an isolated slab with 5 metal-atom layers built from bulk Fm-3m HfO₂ in the (111) orientation (NH substituted for O on both faces, 2 per face per 44 Å² cell) was studied in r²SCAN on r²SCAN+rVV10 geometries (remark: not checked against measurements; the film left that phase as it relaxed, and what it became depends on the search), where its area-normalized excess energy ΔE/2A (average of both faces, relative to the crystal and free NH₃ and H₂O at 0 K) equals 1.685 J m⁻² and its relative energy ΔE with the bulk m-phase (P21/c) and isolated NH₃ and H₂O at 0 K as reference states equals 695.8 meV per cation.
Within r²SCAN+rVV10, a freestanding Hf₀.₅Zr₀.₅O₂ membrane with (011) faces and 8 cation layers, derived from the polar oIII polymorph (Pca2_1) (2 × (F⁻ adsorbate on the positive side, substitutional F at an O site on the negative side) per 37 Å² cell, Hf and Zr occupying alternate planes, polar along c) (remark: not checked against measurements; includes the effect of the field from its faces' net charge; it may have no barrier to the lower form; only metastable) is found to have an area-normalized excess energy ΔE/2A (average of both faces, relative to the crystal and free HF and H₂O at 0 K) of 0.850 J m⁻², a relative energy ΔE with the bulk m-phase (P21/c) and isolated HF and H₂O at 0 K as reference states of 287.3 meV per cation and an E_rel with respect to the lowest minimum located for this film of 20 meV per cation.
Within one-shot HSE06 on r²SCAN+rVV10 orbitals and geometries, an isolated slab with 5 metal-atom layers built from bulk Fm-3m ZrO₂ in the (111) orientation (each face losing 2 O per 45 Å² and gaining 2 F for every O lost) (remark: not checked against measurements; the film left that phase as it relaxed, and what it became depends on the search) is found to have an area-normalized excess energy ΔE/2A (average of both faces, relative to the crystal and free HF and H₂O at 0 K) of -0.653 J m⁻² and a relative energy ΔE with the bulk m-phase (P21/c) and isolated HF and H₂O at 0 K as reference states of -7.6 meV per cation.